DFT results

Task: estimate the SevenNet-0 (machine-learned potential) result for CsReS4 (I41/amd).
Answer: E_f -0.45 eV per atom

Q: What does WC give for rhombohedral hafnium vanadium nitride HfVN₂ (R3̄m) (remark: doubtful: it includes the strain energy of another functional's geometry)?
A: The E_f is -1.45 eV per atom.

Q: What does DFT-PBE give for Hf2ZrC3 (P21/m)?
A: The E_f is -1.01 eV per atom.

Task: estimate the HSE06@PBE result for monoclinic GaAgSeTe (Cc) (biaxial ε∥ = -1.2%, (001) plane).
Answer: computed minimum direct band gap 1.169 eV

Q: What does DFT-r2SCAN give for rhombohedral ordered In₀.₅Ga₀.₂₅Al₀.₂₅P (R3m)?
A: The unit cell dimension a is 4.017 Å, the cell length c is 39.47 Å, the ρ is 4.067 g/cc, the average nearest-neighbour interatomic distance is 2.422 Å, the minimum first-shell coordination distance d_min of Al is 2.367 Å and the d_max from Al to its first coordination shell is 2.426 Å.

Q: What does DFT-PBE give for a two-dimensional crystal of molybdenum zirconium titanium sulfide MoZrTiS₆?
A: The average nearest-neighbour interatomic distance is 2.458 Å, the thickness d from the bottommost to the topmost atom is 2.953 Å, the unit cell dimension a is 5.979 Å and the avg. NN distance at the Mo site (6 neighbors) is 2.453 Å.

Q: What does rev-vdW-DF2 give for Si6C5Ge (P3m1)?
A: The cell volume per atom is 12.2 Å3/atom.

Q: What does SevenNet-0 (machine-learned potential) give for tetragonal gadolinium gold arsenide Gd₂AuAs₄ (P4̄m2) (remark: without LO-TO splitting)?
A: The highest Γ-point phonon frequency is 160 cm⁻¹.

Task: estimate the DFT-PBE result for Hf2Ti3N5 (R-3m) (+2% biaxial strain in the (0001) plane).
Answer: unit cell dimension a 3.160 Å, cell length c 37.20 Å, ρ 8.833 g/cc, average nearest-neighbour interatomic distance 2.197 Å, minimum first-shell coordination distance d_min of Ti 2.170 Å and d_max from Ti to its first coordination shell 2.199 Å

Task: estimate the DFT-r2SCAN result for AgInSn2 (P-6m2) (remark: doubtful).
Answer: D(E) averaged from about 0.2 eV below to about 0.2 eV above EF 0.413 states/eV per atom

Q: What does DFT-PBE give for orthorhombic lithium vanadium selenide Li₂VSe₂ (Fmm2) (remark: doubtful: it includes the strain energy of another functional's geometry)?
A: The relative energy taking the P4̄m2 atomic ordering with 67% unlike-species pairs as zero is 46.53 meV atom⁻¹.

Task: estimate the DFT (LDA) result for trigonal ordered PbS₀.₅Te₀.₅ (P3m1) (remark: without LO-TO splitting).
Answer: highest Γ-point phonon frequency 191 cm⁻¹